Computed values

PBEsol gives a 2-atom Mo cluster on Si(100)-(2×1), with one NH2 and one H on each dimer, and every NH2 on the same side of the row (lowest form found, including any reaction with the surface) (remark: the same calculation in r2SCAN+rVV10 missed its lab check; may include a change of the surface itself; an atom lies within the surface; it reacts with the surface, and a lower structure may well be missing) a formation energy per atom relative to the bulk metal of 2.10 eV and an Eb/n relative to isolated gas-phase atoms (positive = bound) of 5.02 eV.